DFT results

Task: estimate the PBEsol ΔSCF on r2SCAN+rVV10 geometries result for a surface Co atom (bonded to 9 Co, and to Si of the adsorbate; level with the adsorbate-free surface's top heavy atom) beside reacted SiMe3(NHSiMe3) (split into C5H16NSi2 (on Co) and CH3 (on Co)) on bare Co(0001) (coverage 0.68 per nm²) (remark: its lab check passed, but had no case like this; other products may be lower; about the mean of a spin-split line).
Answer: core-level Co 2p3/2 binding-energy shift (relative to the substrate's own line) -0.07 eV